Computed values

r²SCAN gives Li2ZrAs2 in P-3m1 a net magnetic moment μ of 0.00 μ_B/atom.
GGA-PBE predicts that RbMnF4 in R-3 has a net magnetic moment μ of 0.67 μ_B/atom.
r²SCAN+rVV10 predicts that Mn2PN3 in P1 has a net magnetic moment μ of 0.00 μ_B/atom.
r²SCAN+U predicts that Cu2Fe3O5 in C2/m has a net magnetic moment μ of 0.00 μ_B/atom.
HSEsol gives Mg3Hf2O7 in P-1 a net magnetic moment μ of 0.00 μ_B/atom.
r²SCAN+rVV10 predicts that CsFeSe2 in C2/m has a net magnetic moment μ of 0.00 μ_B/atom.
r²SCAN predicts that ZrNbOs2 in Fm-3m has a net magnetic moment μ of 0.00 μ_B/atom.
r²SCAN+rVV10 gives CsB2AsO6 in Ima2 a net magnetic moment μ of 0.00 μ_B/atom.